When Y2RhZn6 [P-3m1] is calculated with PBEsol, the lowest Γ-point phonon frequency excluding acoustic modes (imaginary reported as negative) is 83.59 cm^-1. We ran HSE06 on the (100) surface of Sr2Ag2Ga [C2/c] (15.0 Å film) and found that its computed energy gap is 0.00 eV. We ran r2SCAN+D3(BJ)-ATM on BiGaPt₂ZrHf [I-4] and found that its harmonic average of the effective mass of holes over crystal directions is 0.396 m₀ and its enthalpy of mixing ΔH_mix from the I-42d end members Zr₂Pt₂GaBi and Hf₂Pt₂GaBi is -0.374 meV/atom. We ran LDA on the (110) surface of VMnAl2 [F-43m] (12.4 Å film) (remark: doubtful) and found that its work function φ is 4.56 eV.